Calculated properties

- Fe-substituted 2H-WS2 (P63/mmc, 4.17% of W replaced, N_Fe = 7.7×10²⁰ cm⁻³), bulk layered crystal, periodic array of neutral dopants, at the pristine r2SCAN+rVV10 lattice, dopant on a -6m2 site, spin-orbit coupling not included: TASK on r2SCAN+rVV10 geometries (remark: not checked against measurements; another form is close in energy, and other methods may prefer it; the valence band edge is ill-defined) shift due to doping of the lowest-energy majority-spin level arising from the splitting of the valence band maximum (VBM) -0.240 eV, spectral weight of the lowest component of the split valence band maximum in the majority-spin channel 62 %, shift due to doping of the second-lowest majority-spin level arising from the splitting of the valence band maximum (VBM) 0.629 eV, majority-spin spectral weight carried by the second-lowest level arising from the splitting of the valence band maximum (VBM) 33 %
- monoclinic ZrO2, Ca dopant on a Zr site complexed with a Ta dopant on a Zr site, charge -2, spin 1/2, about C1 symmetry, nucleus: Zr with 7 O at 1.98 to 2.34 Å, 3.9 Å from the atom with the most spin: PBEsol on HSE06 geometries (remark: hardly checked against measurements for such a metal; the isotropic part lacks core polarization) ⁹¹Zr anisotropic hyperfine coupling constant b (A∥ = a + 2b) 1.99 MHz
- zinc-blende GeSi, Ir dopant on a Ge site, ordered host, 1×10²⁰ defects per cm³ in charge state 0, spin 2S = 1: HSE06 (partly with r2SCAN force constants) + T-matrix and Boltzmann transport (remark: the same calculation in r2SCAN missed its lab check; leaves out scattering by the defect's spin or reorientation; from a small supercell, whose images affect the defect strongly; the real, disordered material conducts heat much less well) lattice thermal conductivity (LTC) at T = 200 K 37.3 W m-1 K-1, lattice thermal conductivity (LTC) at T = 400 K 25.1 W m-1 K-1, lattice thermal conductivity (LTC) at T = 600 K 20.1 W m-1 K-1
- non-crystalline Ga-Zn oxide of metal composition Ga:Zn = 2:1, Ga atom (with a share of the trapped electrons; neighbours O at 1.83, 1.97 and 2.00 Å; nearest metal Ga at 2.46 Å; 2.41 Å from the defect) at interstitial H (charge -1; as a hydroxyl; nearest metals Zn at 2.4 Å, Ga at 2.4 Å, Ga at 2.4 Å, Zn at 2.5 Å and Ga at 2.6 Å): r2SCAN (remark: a learned potential made the glass; metals trap two of the electrons; includes a lasting rearrangement of the glass) s-electron gain inside the atomic sphere vs. the same atom with no defect 0.13
- attack of OH⁻, accompanied by N(CH3)4⁺, that cleaves the Ge–Si bond of Ge(SiH3)3-SiH3 (a molecular model of SiGe) in water, 3 extra explicit H2O, [preassociated etchant] = 1 M, direct route, no adduct: PBE0-D3(BJ)/SMD//B3LYP-D4 (remark: this method missed its lab check; ωB97M-V's barriers for Ge and SiGe are far above those from measured etch rates) Gibbs free energy barrier at 25 °C (largest rise from the reactants or any preceding minimum) 124.6 kJ/mol, log10 of the pseudo-first-order Eyring rate constant per bond in s⁻¹ at 25 °C and 1 mol/L preassociated etchant -9.0
- substitutional In at the Al site 2.1 Å below the Al/Ru-terminated RuAl(110) surface: rev-vdW-DF2 (remark: this method missed its lab check on pure metals) energy change on replacing one aluminum atom with indium drawn from gaseous InH3 less 3/2 H2, the removed atom going to solid aluminum -0.07 eV, segregation energy E_seg with respect to the same type of site at a depth of 4.2 Å (negative if this site is favoured) -0.02 eV
- aqueous-phase B–O hydrolysis of the borosilicate glass model B(OH)2–OSi(OH)3 with H3O⁺ as the acid, 2 additional explicit water molecules, 1 M etchant, associative mechanism: PBE0-D3(BJ)/SMD//B3LYP-D4 (remark: this method missed its lab check; probably too high, as the hydronium must stay beside the bond) complexation free energy at 25 °C (reactant complex minus separated reactants) 15.9 kJ/mol, free energy of the B–O bond-forming transition state TS1 relative to the isolated reactants at 25 °C 53.2 kJ/mol, Gibbs energy change from the separated reactants to the first intermediate (adduct) at 25 °C 43.9 kJ/mol, ΔG of the second intermediate vs. separated reactants (adduct, 25 °C) 62.0 kJ/mol, G(TS3, B-O breaking + H transfer) − G(separated reactants) at 25 °C 62.5 kJ/mol, relative Gibbs energy of the post-reaction complex (25 °C, separated reactants as zero) 26.7 kJ/mol
- amorphous InGaZnO_x (In/Ga/Zn molar ratio 1/1/2), H atom (of a hydroxyl; nearest O at 1.002 and 1.67 Å; its O has Ga at 1.87 Å (which has 4 O), Zn at 1.94 Å (4 O)) at interstitial H (charge -1; as a hydroxyl; nearest metals Ga at 2.3 Å, Zn at 2.4 Å, In at 3.0 Å, Ga at 3.1 Å and In at 3.1 Å): LAK on r2SCAN geometries (remark: such values missed their lab check, which had only other elements; a learned potential made the glass; it may ionize in a larger cell; metals trap two of the electrons, and in HSE06 such forms are almost never as stable as charge +1) ²H quadrupole coupling constant C_Q 0.185 MHz, asymmetry parameter η of the electric field gradient tensor 0.15
- NiSi2 [Fm-3m], Sc migration by the vacancy mechanism, starting from Sc on Ni's site and a vacancy of Ni, whose lowest pair has Sc moved to Si's site: r2SCAN QTAIM charge of Sc in the ground-state configuration 1.49 e, magnetic moment of Sc in the lowest-energy state 0 Bohr magnetons, defect-induced volume change upon relaxation, lowest-energy state 10.0 Å^3, shortest Sc-Si distance in the lowest-energy state 2.57 Å, shortest Sc-Ni distance in the lowest-energy state 2.74 Å
- dissociation of adsorbed Ti(N(CH3)2)4 into Ti(N(CH3)2)3* plus N(CH3)2* on C54-structured TiSi2(111), Si-terminated, preloaded with 13.2 H per square nanometre, A = 1.82 nm²: r2SCAN+rVV10//rev-vdW-DF2 (remark: the same calculation in rev-vdW-DF2 missed its lab check on clean surfaces' barriers; the layer has a lower arrangement that the search missed; the surface itself rearranges; counts from the reactant's rearranged layer; the top may be too high, as its layer is in a higher form than the reactant's; the search may have missed a lower arrangement of the layer; may include a further rebuilding of the surface; any barrier to entering the layer is left out) transition-state energy referenced to the vapor-phase reactant -0.38 eV
- amorphous InGaZnO_x (In/Ga/Zn molar ratio 3/1/1), In atom (bonded to 5 O and 1 H; to 6 O without the defect; 2.37 Å from the defect) at an O vacancy with one H 2.8 Å away (charge -1; as H on metal; the missing O was bonded to 3 In and 1 Ga; the metals nearest to the vacant site are Ga at 1.4 Å, In at 2.0 Å, In at 2.5 Å, In at 3.6 Å and Ga at 3.9 Å): r2SCAN (remark: not checked against measurements; a learned potential made the glass; metals trap two of the electrons, and in HSE06 such forms are almost never as stable as charge +1; without the cell's charged background, about 0.2 eV higher per unit of positive charge; with the core hole its sign may differ) initial-state In 1s binding energy relative to the average for indium in the defect-free film 0.07 eV, defect-induced initial-state shift in the In 1s binding energy of the same atom 0.23 eV
- amorphous Al2O3 with 7.2×10¹⁴ F atoms/cm², ligand transfer F* + SiCl3(CH3) → Cl* + SiFCl2(CH3), which hands Cl to a top Al atom (originally bonded to 2 O and 2 F), cell area 1.11 nm²: ωB97M-V//r2SCAN+rVV10 (remark: not checked against measurements; one patch of a glass that a learned potential made; the surface is metastable, as it has a lower form) energy of the most stable bound state found, relative to the separated reactants -1.20 eV, ΔE_reaction, most strongly bound state found to noninteracting products 0.90 eV